DFT results

Within B2GP-PLYP-D3(BJ)//ωB97X-D3(BJ), the gas-phase dissociative ionization e⁻ + Mo(NCMe) → Mo⁺ + MeCN + 2 e⁻ (NCMe: acetonitrile) (remark: not checked against measurements) is found to have a thermodynamic energy threshold E_thr at 0 K of 7.70 eV.
Within B2GP-PLYP-D3(BJ)//ωB97X-D3(BJ), the reaction SiH2(AsH3)(g) → SiH2(g) + AsH3(g) (remark: not checked against measurements) is found to have a bond dissociation energy D_0 of 0.82 eV.
Interstitial Ag in alpha-SnO (space group P4/nmm) was studied in HSE (remark: a lower state may be missing; this method missed its lab check), where its most positive stable charge equals 1 e and its q_min (lowest stable charge state) equals 0.00 e.
Within r2SCAN-D4//ωB97X-D3(BJ), gaseous BMe2(O2CH) (name: (formato)dimethylborane) (remark: not checked against measurements) is found to have a vertical ionisation energy (VIE) of 10.69 eV and an adiabatic IE of 9.58 eV.
Within transition-state theory with Eckart tunneling on ωB97M-V//ωB97X-D3(BJ), the gas-phase silylation RhCl(PF3)2 + SiH4 → Rh(SiH3)(PF3)2 + HCl (remark: not checked against measurements) is found to have a log10 P_rxn (per collision, T = 100 °C, high-pressure limit) of -6.0, a log10 P_rxn (per collision, T = 200 °C, high-pressure limit) of -5.5, a log10 P_rxn (per collision, T = 300 °C, high-pressure limit) of -5.1 and a log10 P_rxn (per collision, T = 400 °C, high-pressure limit) of -4.8.
Within a collision-limit estimate on ωB97M(2)//PBE0-D3(BJ), the gas-phase reaction HfBr(NMe2)3 → Hf(NMe2)3 + Br (remark: not checked against measurements) is found to have an upper limit of log10 k∞ (k∞ in s⁻¹) at 200 °C of -36.6, an upper limit of log10 k∞ (k∞ in s⁻¹) at 300 °C of -27.3 and an upper limit of log10 k∞ (k∞ in s⁻¹) at 400 °C of -20.7.
the reaction Ir(MeCp)* + H* → Ir* + MeCpH* on Ir(211) (MeCpH: 1-methylcyclopentadiene) was studied in rev-vdW-DF2 (remark: this method missed its lab check; the saddle is only one stage's, and another may be higher; the barrier may be too low, as DFT didn't follow the whole path; DFT didn't follow the whole path), where its reaction barrier referenced to the separately adsorbed reactants equals 1.56 eV.
Within PBEsol on HSE06 geometries, a C_i center in wurtzite aluminium nitride (charge +1, spin 1/2, about Cs symmetry, nucleus: Al with 3 N at 1.85 to 1.86 Å and 1 C at 1.95 Å, 2.72 Å from the atom with the most spin, mean of 2 alike) is found to have a ²⁷Al quadrupolar coupling constant of 9.22 MHz and a spin density integrated over the atom's Voronoi cell of 0.065 electrons.